Computed values

When SiF adlayer on Si-terminated TaSi2(10-12) (in-plane cell area 1.53 nm²) is calculated with rev-vdW-DF2, the work function (0.7 per nm²) is 5.07 eV, the mean Bader charge per adsorbate (0.7 per nm²) is -0.30 e, the work function (2.0 per nm²) is 5.28 eV, the mean Bader charge per adsorbate (2.0 per nm²) is -0.27 e, the work function (3.9 per nm²) is 5.56 eV and the mean Bader charge per adsorbate (3.9 per nm²) is -0.25 e.
When rs-AlN with 16.7 cation% Zn and 16.7 cation% Hf (σ = 0, single SQS configuration, Al32Zn8Hf8N48) is calculated with r²SCAN+rVV10, the effective coordination number of Al is 5.8, the mean bond length of Al is 2.053 Å, the effective coordination number of Hf is 5.8, the mean bond length of Hf is 2.149 Å, the effective coordination number of Zn is 5.7 and the mean bond length of Zn is 2.155 Å.
When a free-standing (001) slab of polar orthorhombic (Pca21) ZrO2 with 6 cation layers (polar axis along c, uptake of 1 HCl per face per 27 Å² cell, face polarity as cut) is calculated with r²SCAN+rVV10 (remark: not checked against measurements; the film left that phase as it relaxed, and what it became depends on the search), the mean cation Bader charge in cation layer 1 (counted from the polarization's positive face) is 2.62 e, the mean cation Bader charge in cation layer 2 (counted from the polarization's positive face) is 2.67 e, the mean cation Bader charge in cation layer 3 (counted from the polarization's positive face) is 2.68 e, the mean cation Bader charge in cation layer 4 (counted from the polarization's positive face) is 2.68 e, the mean cation Bader charge in cation layer 5 (counted from the polarization's positive face) is 2.67 e and the mean cation Bader charge in cation layer 6 (counted from the polarization's positive face) is 2.62 e.
We ran rev-vdW-DF2 on AlEt3 adsorbed on bare NiAl(110) (molecularly adsorbed at 1.08 per nm²) and found that its shortest bond from adsorbate Al to surface Ni is 2.67 Å.
When the etch step (*N)2(*NH)SiCl + HF(g) → (*N)2(*NH)SiF + HCl(g) (HF replacing Cl) on (0001) face of beta-Si3N4 bearing 6.0 chlorine atoms and 6.0 NH groups per square nanometer (simulation cell of 1.50 nm²) is calculated with r²SCAN+rVV10, the zero-point correction to the activation barrier (from the adsorbed state) is -0.02 eV, the zero-point correction to the transition-state energy (relative to the separated reactants) is 0.02 eV, the zero-point correction to the adsorption energy before reaction is 0.04 eV and the zero-point correction to the reaction energy (from the separated reactants to the separated products) is -0.03 eV.
When WF6 adsorbed on a free monolayer of WS2 (coverage 0.72 per nm², intact) is calculated with ωB97M-V//r²SCAN+rVV10 (remark: not checked against measurements), the adsorption energy (negative if bound) is -0.31 eV.
When an In atom (neighbours O at 2.10, 2.16, 2.20 and 2.37 Å; nearest metal Zn at 2.94 Å; 1.84 Å from the defect) with the most spin in its sphere at an O vacancy (charge +1; the missing O was bonded to 2 In and 2 Zn; nearest metals In at 1.8 Å, Zn at 2.0 Å, In at 2.6 Å, Zn at 3.0 Å and Zn at 3.0 Å) in amorphous indium-zinc oxide (1:2 In:Zn) is calculated with HSE06 on r²SCAN geometries (remark: not checked against measurements; a learned potential made the glass; this method's Ga and In couplings were 30 to 70% too small in two measured radicals; the isotropic part lacks core polarization; this form is never the stable one in HSE06), the isotropic ¹¹⁵In hyperfine coupling is 2956 MHz, the principal ¹¹⁵In hyperfine value (smallest in size) is 2862 MHz, the principal ¹¹⁵In hyperfine value (middle in size) is 2871 MHz and the principal ¹¹⁵In hyperfine value (largest in size) is 3135 MHz.
When the dissociation of WOBr4 into WBr4 and O in the gas phase is calculated with ωB97M-V//ωB97X-D3(BJ) (remark: not checked against measurements; unsure, as CCSD(T) disagrees), the bond dissociation energy at 0 K is 5.62 eV.
When the fragmentation of adsorbed SiF3CH3 into CH3 and SiF3 adspecies on Si-terminated NiSi2(111) is calculated with rev-vdW-DF2 (remark: not checked against measurements), the reaction energy (each species adsorbed separately) is -0.52 eV.
We ran rev-vdW-DF2 on an ordered monolayer of the phosphonic acid C6H7O3P (R-PO(OH)2 → RPO3H* + H*, R = phenyl, H* on a surface anion) on clean alpha-Al2O3 (0001) (3.41 molecules/nm², 2 per cell) (remark: this kind of calculation missed its lab check; such tilts were far too large; protons moved, so the layer isn't quite the equation's product; includes a rearrangement of the surface) and found that its mean tilt of the tails from the surface normal is 18 degrees.
When gaseous WO2H (name: hydridodioxotungsten) is calculated with B2GP-PLYP-D3(BJ)//ωB97X-D3(BJ) (remark: not checked against measurements; a ground state's spin is unsure), the adiabatic electron affinity is 1.95 eV and the anion vertical detachment energy is 2.38 eV.
We ran HSE06 (partly with r²SCAN force constants) + T-matrix and Boltzmann transport on Cu_i in cubic BN (charge state -1, free-carrier scattering neglected, defect concentration 1 × 10²⁰ cm⁻³) (remark: the same calculation in r2SCAN missed its lab check on dopants that give free carriers; the defect's scattering is probably a little low; from a small supercell, whose images affect the defect strongly) and found that its lattice thermal conductivity at 300 K (with only the defect's force-constant change, as if it had no mass) is 341 W/(m K).
We ran DFT (PBEsol) on the band of the Si-Cl stretch of Cl bonded to Si (one mode per cell) at the reacting site after the step SiH2Cl2(g) → SiH2Cl* + Cl* (at neighbouring atoms of two dimers in one row (bare Ge and bare Ge)) on otherwise H-covered Si(001)-2×1 (2.4 nm² cell) (remark: not checked against measurements; the product may have lower forms) and found that its infrared intensity (per cell, field normal to the surface) is 20 km/mol.
When an O atom (bonded to 3 Ga; 3.95 Å from the defect) at interstitial H (charge -1; as a hydroxyl; nearest metals Ga at 2.4 Å, Ga at 2.7 Å, Ga at 2.8 Å, Ga at 2.9 Å and Ga at 3.1 Å) in amorphous-phase Ga2O3 is calculated with HSE06 on r²SCAN geometries (remark: such values missed their lab check; a learned potential made the glass; metals trap two of the electrons, and in HSE06 such forms are almost never as stable as charge +1), the quadrupole coupling C_Q of ¹⁷O is 5.38 MHz.
We ran r²SCAN+rVV10 on a cluster of 6 W atoms on pristine, unpassivated wurtzite ZnO(10-10) (adsorbed without reacting with the surface) (remark: this method missed its lab check; a larger cell may hold a lower, longer shape; rests on an intact structure that is metastable against reacting with the surface; the flat form isn't level) and found that its energy of the heaped or upright form less the flat-lying form is -0.76 eV.
When hydrogen interstitial defect in amorphous In-Ga-Zn oxide of metal composition In:Ga:Zn = 5:1:3 (simulation cell of 168 atoms, sample ID 6) is calculated with hybrid DFT (HSE06) (remark: a learned potential made the glass; the activation energy is too high, to judge by measurements), the long-range migration barrier from the deepest site (charge +1) is 1.52 eV.